V₂AuCuAg₄Te₈ (I4̄m2)
functional: DFT (r2SCAN)
density ρ: 6.064 g/cm^3
average distance from each atom to its closest neighbor: 2.624 Å
cell length a: 9.046 Å
cell parameter along the c axis: 12.14 Å
average distance between Cu and its 4 nearest neighbours: 2.545 Å
average distance between Au and its 4 nearest neighbours: 2.678 Å

NiPdLaGe₂ (P4/nmm), (100) face, 8.4 Å film
functional: SOGGA
WF: 3.91 eV

InPdCa₂ (P4/mmm)
functional: vdW-DF-cx
DOS within ~0.4 eV of EF: 0.537 states/eV per atom

L12 Cu₃Au (Pm3̄m), In substitutional on Au (InAu), 1 in 8
functional: mBEEF
remark: doubtful: it includes the strain energy of another functional's geometry
ΔE_sub: 0.59 eV

Ag₃K₂RbC₆ (C2/m)
functional: DFT-PBEsol
formation energy: 0.43 eV/atom

Si₃Ge₂Sn (Cm)
functional: hybrid DFT (HSE06)
cell length a: 13.36 Å
b-axis lattice constant: 4.018 Å
cell parameter along the c axis: 5.708 Å
density ρ: 4.172 g/cm^3
average distance from each atom to its closest neighbor: 2.418 Å
angle β between the conventional lattice vectors a and c: 115.2 °

GaIn₃Mg₄Ba₂ (P4̄m2), neutral B interstitial (Bᵢ), 30-atom cell
functional: DFT-PBEsol
remark: doubtful: it relaxed to a cell whose proportions differ from the given one's by over 8%
DOS within ~0.4 eV of EF: 0.566 states/eV per atom

HfZrSnS6 (R3), sheet, 1 layer
functional: DFT (LDA)
ionization energy: 6.78 eV